AcCo$_2$Si$_2$ (Pnma) by DFT-r2SCAN -> G 54 GPa, Young's modulus (Y) 137 GPa
Fe$_4$Ga$_2$B (I4/mcm) by DFT-r2SCAN -> G 66 GPa, Young's modulus (Y) 166 GPa
ordered Mg$_{0.9375}$Zn$_{0.0625}$S (P-42m) by DFT-r2SCAN -> G 22 GPa, Young's modulus (Y) 58 GPa
Th$_2$Ge$_2$AsTe (P4/nmm) by DFT-r2SCAN -> G 42 GPa, Young's modulus (Y) 109 GPa
Sr$_7$PbO$_8$ (Fm-3m) by DFT-r2SCAN -> G 57 GPa, Young's modulus (Y) 142 GPa
Li$_3$La$_3$Sb$_4$ (I-43d) by DFT-r2SCAN -> G 33 GPa, Young's modulus (Y) 80 GPa
Ta$_3$GaSi$_5$ (C2) by DFT-r2SCAN -> G 147 GPa, Young's modulus (Y) 349 GPa
Zr$_2$TiGeO$_8$ (I-42m) by DFT-r2SCAN -> G 85 GPa, Young's modulus (Y) 228 GPa
Zr$_{29}$Si$_8$C$_8$N$_{30}$ (P-3m1) by DFT-r2SCAN -> G 180 GPa, Young's modulus (Y) 435 GPa
VW$_3$Hg (P4/nmm) by DFT-r2SCAN -> G 83 GPa, Young's modulus (Y) 214 GPa
Y$_2$BeAl$_2$O$_7$ (P-42$_1$m) by DFT-r2SCAN -> G 72 GPa, Young's modulus (Y) 184 GPa
Ni$_8$OSe$_{15}$ (Cm) by DFT-r2SCAN -> G 46 GPa, Young's modulus (Y) 115 GPa
Ta$_2$NiS$_6$ (Cmc2$_1$) by r2SCAN+rVV10 -> G 24 GPa, Young's modulus (Y) 61 GPa
Cr$_2$GaGeC (P-6m2) by DFT (LDA) -> G 90 GPa, Young's modulus (Y) 232 GPa
Ga2SeS (R3m) by DFT-r2SCAN -> G 16 GPa, Young's modulus (Y) 39 GPa
Li$_3$MnScTiO$_6$ (C2) by r2SCAN+U -> G 62 GPa, Young's modulus (Y) 158 GPa
KTlBa$_5$Nb$_8$O$_{26}$ (C2/m) by DFT-r2SCAN -> G 34 GPa, Young's modulus (Y) 85 GPa
Ta2FeOsAl2 (P21/m) by DFT-r2SCAN -> G 110 GPa, Young's modulus (Y) 282 GPa
LiFeSb$_2$O$_7$ (Pnna) by r2SCAN+U -> G 87 GPa, Young's modulus (Y) 222 GPa
CsCu$_4$As$_2$ (R-3m) by r2SCAN+rVV10 -> G 22 GPa, Young's modulus (Y) 58 GPa
Pt8Zn6Te (P4/mmm) by DFT-r2SCAN -> G 63 GPa, Young's modulus (Y) 168 GPa
Gd$_2$Mn$_2$O$_7$ (P2$_1$) by DFT-r2SCAN -> G 93 GPa, Young's modulus (Y) 239 GPa
Hg$_2$Cd$_3$SeS$_4$ (I-4m2) by r2SCAN+rVV10 -> G 14 GPa, Young's modulus (Y) 38 GPa
Lu$_6$Zr$_{21}$C$_{26}$ (Fm-3m) by DFT-r2SCAN -> G 147 GPa, Young's modulus (Y) 356 GPa
B3AsP2 (Cmc21) by DFT-r2SCAN -> G 162 GPa, Young's modulus (Y) 363 GPa
Li5TlO4 (P42/nmc) by DFT-r2SCAN -> G 48 GPa, Young's modulus (Y) 122 GPa
Pd2CuAg (P4/mmm) by DFT-r2SCAN -> G 48 GPa, Young's modulus (Y) 130 GPa
Li$_3$CuCl$_4$ (Pmn2$_1$) by DFT-r2SCAN -> G 9 GPa, Young's modulus (Y) 26 GPa
Tc$_5$Ge$_2$As$_5$ (P-4n2) by r2SCAN+rVV10 -> G 98 GPa, Young's modulus (Y) 249 GPa
Nb3Ge (P42/n) by DFT-r2SCAN -> G 69 GPa, Young's modulus (Y) 185 GPa
Ni$_6$Cu$_3$GaSi$_2$ (P-3m1) by DFT-r2SCAN -> G 79 GPa, Young's modulus (Y) 209 GPa
FGaT (P6$_3$/mmc) by DFT-r2SCAN -> G 18 GPa, Young's modulus (Y) 45 GPa